Calculated properties

Compound	Case	Functional	Remark	Result
1.56 at.% P-substituted Ge (Fd-3m, impurity density 6.8×10²⁰ cm⁻³)	neutral impurities periodically arranged on sites of -43m symmetry, cell dimensions from r2SCAN for the undoped crystal	r²SCAN	not checked against measurements	mean nearest-neighbor distance of P 2.431 Å; displacement of P from the lattice site 0.00 Å; mean nearest-neighbor distance of the replaced atom in the undoped host 2.458 Å
phosphorus-doped 2H-MoSe2 (P63/mmc) at a doping level of 5.0×10²⁰ atoms/cm³ (1.56% Se-site substitution)	bulk layered crystal, periodic array of neutral dopants, at the undoped r2SCAN+rVV10 lattice, site symmetry 3m	r²SCAN+rVV10	not checked against measurements	mean nearest-neighbor distance of P 2.418 Å; displacement of P from the lattice site 0.14 Å; magnetic moment per dopant 0.10 μB; mean nearest-neighbor distance of the replaced atom in the undoped host 2.530 Å